tetragonal RuCu$_{8}$ (I4/mmm) by r²SCAN => energy of formation 0.13 eV/atom
rhombohedral CaPS$_{3}$ (R-3) by MS0 (remark: doubtful: it includes the strain energy of another functional's geometry) => energy of formation -1.16 eV/atom
monoclinic IrSb$_{3}$Se$_{3}$S$_{5}$ (Cm) by HSE (remark: doubtful: it includes the strain energy of another functional's geometry) => energy of formation -0.21 eV/atom
hexagonal ScB$_{2}$N$_{3}$ (P6$_{3}$/m) by r²SCAN+SOC (remark: doubtful: it includes the strain energy of another functional's geometry) => energy of formation -1.18 eV/atom
rhombohedral Hf$_{2}$Ti$_{2}$NbN$_{5}$ (R-3m) by DFT-LDA (remark: doubtful: it includes the strain energy of another functional's geometry) => energy of formation -2.23 eV/atom
trigonal Mn$_{2}$Rh$_{3}$As (P-3m1) by PET-OMat-S (machine-learned potential) => energy of formation -0.26 eV/atom
C12H8Br2AgN4 (P-1) by N12 (remark: doubtful: it includes the strain energy of another functional's geometry) => energy of formation 0.03 eV/atom
rhombohedral Ga$_{5}$NAs$_{3}$Sb (R3m) by BEEF-vdW => energy of formation -0.10 eV/atom